Calculated properties

Q: What does PBEsol give for a freestanding sheet of HfZrS<sub>2</sub>TeSe?
A: The mixing enthalpy ΔH<sub>mix</sub> with respect to HfZrS<sub>2</sub>Se<sub>2</sub> and HfZrS<sub>2</sub>Te<sub>2</sub> in the same 2D structure is 7.007 meV/atom.

Q: What does HSE06 give for a freestanding sheet of Hf<sub>2</sub>Zr<sub>2</sub>S<sub>4</sub>TeSe<sub>3</sub> (remark: doubtful: it includes the strain energy of another functional's geometry)?
A: The mixing enthalpy ΔH<sub>mix</sub> with respect to HfZrS<sub>2</sub>Se<sub>2</sub> and HfZrS<sub>2</sub>Te<sub>2</sub> in the same 2D structure is -1.109 meV/atom.